First-principles data

Within DFT-r2SCAN, Ba1 Ca2 O3 (space group No. 164) is found to have a formation enthalpy of -3.00 eV atom⁻¹.
Within DFT-r2SCAN, CaIrO3F (space group P63/mmc) is found to have a formation enthalpy of -1.83 eV atom⁻¹.
Within DFT-r2SCAN, Bi1 O3 Rh1 (space group No. 161) is found to have a formation enthalpy of -1.06 eV atom⁻¹.
Cr1 Fe1 Zr1 (space group No. 63) was studied in DFT-r2SCAN, where its formation enthalpy equals 0.01 eV atom⁻¹.
Within r2SCAN+rVV10, anti-Ruddlesden–Popper Ba4As2O is found to have a formation enthalpy of -1.80 eV atom⁻¹.
Within r2SCAN+rVV10, Ge1 Mn2 Se5 (space group No. 2) is found to have a formation enthalpy of -0.53 eV atom⁻¹.
Within DFT-r2SCAN, ScTa6Ge (space group P-1) is found to have a formation enthalpy of -0.19 eV atom⁻¹.
NaSi2N3 (space group Cmc21) was studied in DFT-r2SCAN, where its formation enthalpy equals -1.22 eV atom⁻¹.
Au1 S3 Sb1 (space group No. 157) was studied in r2SCAN+rVV10, where its formation enthalpy equals -0.08 eV atom⁻¹.
YIrO4 (space group Pca21) was studied in DFT-r2SCAN, where its formation enthalpy equals -2.08 eV atom⁻¹.
C1 P2 Sr2 Y2 (space group No. 99) was studied in DFT-r2SCAN, where its formation enthalpy equals -1.10 eV atom⁻¹.
CdI2-type IrTe2 (spin-paired calculation) was studied in r2SCAN+rVV10, where its formation enthalpy equals -0.30 eV atom⁻¹.
Within DFT-r2SCAN, S6 Ta1 Ti1 (space group No. 2) is found to have a formation enthalpy of -1.01 eV atom⁻¹.
Be4 Fe1 Ti1 (space group No. 187) was studied in DFT-r2SCAN, where its formation enthalpy equals -0.14 eV atom⁻¹.
Be1 Cu2 Hg1 O5 (space group No. 63) was studied in r2SCAN+rVV10, where its formation enthalpy equals -0.90 eV atom⁻¹.
Within DFT-r2SCAN, perovskite PrCoO3 (space group Pnma) is found to have a formation enthalpy of -2.49 eV atom⁻¹.
Within r2SCANh, Be2 C2 Mo1 (space group No. 194) is found to have a formation enthalpy of -0.24 eV atom⁻¹.
Within DFT-r2SCAN, C1 Pt3 Zr5 (space group No. 193) is found to have a formation enthalpy of -1.01 eV atom⁻¹.
Mg1 Mo1 O6 Pt1 (space group No. 33) was studied in DFT-r2SCAN, where its formation enthalpy equals -1.72 eV atom⁻¹.
Within r2SCAN+rVV10, Bi3 Ca3 Rh1 (space group No. 12) is found to have a formation enthalpy of -0.76 eV atom⁻¹.
Within DFT-r2SCAN, Ti2GeSi (space group Pmc21) is found to have a formation enthalpy of -0.70 eV atom⁻¹.
Within r2SCAN+rVV10, MgCd2TeSe2 (space group I-4m2) is found to have a formation enthalpy of -0.88 eV atom⁻¹.
Within DFT-r2SCAN, BaMnTaN3 (space group I4mm) is found to have a formation enthalpy of -1.11 eV atom⁻¹.
Mn4Ga3Ge (space group R3) was studied in DFT-r2SCAN, where its formation enthalpy equals -0.12 eV atom⁻¹.
Within r2SCAN+rVV10, Mo2 Se5 Sn1 (space group No. 186) is found to have a formation enthalpy of -0.56 eV atom⁻¹.
Within DFT-r2SCAN, Ba2 Se5 V2 (space group No. 2) is found to have a formation enthalpy of -1.55 eV atom⁻¹.
Ni1 O6 Rh1 Sr2 (space group No. 225) was studied in r2SCAN+U, where its formation enthalpy equals -1.90 eV atom⁻¹.
Ca1 O5 Sc2 Sr1 (space group No. 11) was studied in DFT-r2SCAN, where its formation enthalpy equals -3.51 eV atom⁻¹.
Within r2SCAN+U, Be1 Ni1 O4 Sc1 (space group No. 62) is found to have a formation enthalpy of -2.60 eV atom⁻¹.
C32 Fe1 Hf25 Zr6 (space group No. 221) was studied in DFT-PBEsol, where its formation enthalpy equals -0.90 eV atom⁻¹.
Fe4 Mn1 O8 Sr1 (space group No. 162) was studied in r2SCAN+U, where its formation enthalpy equals -1.94 eV atom⁻¹.
Within r2SCAN+U, Mn3 O8 Si1 (space group No. 10) is found to have a formation enthalpy of -2.10 eV atom⁻¹.